{"compound": "amorphous InGaZnO4 of low density (5.24 g/cm³)", "system": "O atom (neighbours Ga at 1.89 Å (which has 4 O), Ga at 1.96 Å (4 O), Ga at 2.01 Å (4 O); 1.77 Å from the defect) at an O vacancy (charge +2; the missing O was bonded to 2 Ga and 1 Zn; nearest metals Ga at 1.8 Å, Ga at 2.0 Å, Zn at 2.3 Å, Zn at 3.0 Å and Zn at 3.7 Å), 1 eV broadening, energy scale calibrated to ZnO's measured peak", "method": "r2SCAN with a full core hole", "remark": "not checked against measurements; a learned potential made the glass; includes a lasting rearrangement of the glass", "oxygen K-edge photoabsorption cross section at peak 1 of 2 [Mb]": 1.48, "cross section at the 2nd of 2 maxima in the O K-edge NEXAFS [Mb]": 0.77}